indium arsenide in P63mc, hexagonal, using the InSb cell parameters; vdW-DF-C09; compression modulus 17 GPa [lab value: unstrained InAs (zincblende, F-43m): bulk modulus 57.9 GPa]
MnNiP in P-62m, +1.5% biaxial strain in the (0001) plane; LDA; mean density of states in a window of roughly ±0.2 eV centred on EF 0.688 states/eV per atom; spin polarisation of the electronic states near the Fermi level -56.52 %; maximum atom-resolved spin moment 2.061 μB; strain energy Es 4.489 meV atom⁻¹; ⟨σ∥⟩ (tension positive) 4.528 GPa
C15 Co2Nb, under biaxial strain of -1% in the (001) plane; PBE; ρ 9.331 g/cm^3; average nearest-neighbour interatomic distance 2.488 Å; minimum first-shell distance around Nb 2.762 Å; longest Nb bond length in the first coordination shell 2.899 Å; (001) out-of-plane strain 0.975 %
copper(II) chloride in P4/mmm, tetragonal; PBE+D3 (remark: doubtful: it includes the strain energy of another functional's geometry); formation enthalpy -0.30 eV per atom [lab value: CuCl2 (C2/m): formation enthalpy -220.1 kJ/mol (298 K)]
SnMoS4 in Cmmm, orthorhombic; PBEsol; formation enthalpy -0.32 eV per atom
Bi2CoHf6 in P-62m, hexagonal, under biaxial strain of -3% in the (0001) plane; PBE; mean atomic volume 20.9 Å^3/atom
chalcopyrite silver aluminum selenide, using the AgGaSe2 cell parameters; PBE; average nearest-neighbour interatomic distance 2.502 Å; average Al-site bond length (4 nearest neighbors) 2.438 Å
InGa5As6 in P3m1, trigonal; PBEsol; ρ 5.296 g/cm^3; average nearest-neighbour interatomic distance 2.473 Å; unit-cell parameter a 4.068 Å; c lattice constant 19.98 Å; average In-site bond length (4 nearest neighbors) 2.577 Å
ZnCdSSe in Pmm2, orthorhombic, under biaxial strain of +2.25% in the (100) plane; r²SCAN; lowest Γ-point phonon frequency excluding acoustic modes (imaginary reported as negative) 62.88 cm⁻¹
AlIn2NSb2 in I-4m2, tetragonal, under biaxial strain of -2% in the (001) plane; PBEsol+D3; mean density of states in a window of roughly ±0.2 eV centred on EF 0.333 states/eV per atom
AgGaO2 in P3m1; LDA (remark: doubtful); mean density of states in a window of roughly ±0.2 eV centred on EF 0.211 states/eV per atom
NiTlSb2 in P-4m2, tetragonal; vdW-DF-cx; compression modulus 45 GPa
ordered AgCl0.5I0.5 in Amm2, orthorhombic; rVV10 (remark: doubtful); mean density of states in a window of roughly ±0.2 eV centred on EF 0.039 states/eV per atom
B1 lead selenide, under biaxial strain of +0.8% in the (001) plane; GW (G0W0@PBE); theoretical Eg 0.81 eV [lab value: unstrained PbSe (rocksalt, Fm-3m): band gap 0.26 eV (direct)]
MoTiN2 in P63/mmc, hexagonal; revPBE; mean density of states in a window of roughly ±0.2 eV centred on EF 0.594 states/eV per atom
AgLaO2 in P-6m2, hexagonal, under biaxial strain of -4.5% in the (0001) plane; PW91 (remark: doubtful: it includes the strain energy of another functional's geometry); strain energy Es 36.84 meV atom⁻¹
ordered Bi2S1.5Te1.5 in Cm, monoclinic, under biaxial strain of +2.4% in the (100) plane; PBE+D3(BJ); CBM effective mass 0.28 m₀
WReS2Se2 in P3m1; PBE+D3(BJ); ρ 8.997 g/cm^3; average nearest-neighbour interatomic distance 2.441 Å; unit-cell parameter a 3.185 Å; c lattice constant 12.44 Å; average Re-site bond length (6 nearest neighbors) 2.469 Å
MgCdSSe in R3m, +2.25% uniaxial strain along [11-20]; HSE06@PBE; theoretical Eg 2.52 eV
ordered Ge0.2Si0.8 in R-3m, rhombohedral; PBE+SOC (remark: doubtful: it includes the strain energy of another functional's geometry); formation enthalpy 0.02 eV per atom
lead titanate in P63/mmc, hexagonal, using the BaTiO3 cell parameters; PBE; theoretical Eg 1.96 eV
PtWTe4 in P2/m, monoclinic; r2SCAN+rVV10; average Te-site bond length (3 nearest neighbors) 2.716 Å
L12 FeNi3 in Pm-3m, cubic; PBE; magnetic moment 1.22 μB/atom [lab value: saturation moment per atom 1.2 μB (Cu3Au type, 0 K, ordered state)]
Ni2FeCrP2 in P-62m, hexagonal; PBE; mean atomic volume 11.3 Å^3/atom